First-principles data

Task: estimate the PBEsol ΔSCF on r2SCAN+rVV10 geometries result for a surface N atom (bonded to H and 2 Si; 0.1 Å below the adsorbate-free surface's top heavy atom) beside reacted HF (split into F (on Si) and H (on N)) on bare β-Si₃N₄ (101̄0) surface (areal coverage of 0.76 per square nanometer) (remark: its lab check passed, but had no case like this; other products may be lower).
Answer: N 1s binding energy (referenced to the vacuum level of the adsorbate-free surface, calibrated to one measured line) 403.50 eV and N 1s core-level shift with respect to the substrate line -0.16 eV

Task: estimate the HSE06 ΔSCF on r2SCAN+rVV10 geometries result for an N atom (in C4H12NSi; bonded to 2 C and Si; accepting an H bond from O) of the adsorbed product of the step O-H* + SiH2(NEt2)2 → O-SiH2(NEt2)* + HNEt2 on α-cristobalite SiO2(101) with 4.9 single silanols per nm² (coverage 0.61 per nm²) (remark: its lab check passed, but had no case like this; the product may have lower forms).
Answer: N 1s binding energy (referenced to the vacuum level of the adsorbate-free surface, calibrated to one measured line) 404.49 eV